## L10 GaMn, (101)-oriented surface, thickness t = 8.7 Å
PBE results
⟨dNN⟩: 2.635 Å
film thickness measured between the outermost atomic centers: 6.963 Å
separation of the closest pair of atoms: 2.631 Å

## ordered W0.25Mo0.75 (Immm)
PBEsol results
lattice parameter a: 3.134 Å
b-axis lattice constant: 4.441 Å
c: 8.877 Å

## Al4TeSe2S (P3m1), neutral Se vacancy (site 1 of 2), 32-atom cell, from the pure elements
PBE+D3(BJ) results
defect formation enthalpy ΔHf: 3.50 eV

## As2Mg3 (P42/nmc), neutral Mg vacancy (site 3 of 3), magnesium-rich, 40 atoms/cell
PET-OMat-S (machine-learned potential) results
defect formation enthalpy ΔHf: 2.84 eV

## AgO3Ta (R-3c), (11-20)-oriented surface, thickness t = 10.9 Å
PBEsol results
ionization energy: 5.68 eV

## BaFSbZn (P4/nmm), substitutional Li on the Zn site, 1 out of 8
r2SCAN results
energy of substitution: -0.85 eV

## AlAs, (110)-oriented surface, thickness t = 18.2 Å
HSE06@PBE results
theoretical smallest valence-to-conduction band gap at the same k-point: 2.239 eV
experimental value: bulk AlAs (zincblende, F-43m): smallest direct gap = 3.02 eV (300 K)

## GaSe, substitutional Zn on the Ga site in a sheet, 1 out of 18
LDA results
remark: doubtful
work function φ: 5.47 eV

## Sc2AlBiO6 (R3)
MACE-MPA-0 (machine-learned potential) results
Debye temperature (elastic): 502.0 K

## Au5Cd8 (I-43m), neutral Au vacancy (12-fold site), cadmium-rich, 26 atoms/cell
PBE+D3(BJ) results
remark: doubtful: it includes the strain energy of another functional's geometry
defect formation enthalpy ΔHf: 0.38 eV

## ordered Mg0.25Cd0.5Hg0.25Se (Pmm2)
LDA results
mean atomic volume: 27.2 Å³/atom

## ordered In0.5Al0.25Ga0.25Se, ultrathin sheet
HSE06 results
ionization energy: 5.81 eV